{"formula": "Ta(NH)I4* → Ta(NH)I3* + I* on the N-terminated ε-TaN(10-11) surface", "xc": "harmonic transition-state theory on r²SCAN+rVV10//rev-vdW-DF2", "remark": "the same calculation in rev-vdW-DF2 missed its lab check on barriers; a reactant or product has no intact minimum", "decadic logarithm of the forward rate coefficient in s⁻¹ at 200 °C": 11.8, "decadic logarithm of the forward rate coefficient in s⁻¹ at 300 °C": 11.9, "decadic logarithm of the forward rate coefficient in s⁻¹ at 400 °C": 12.0}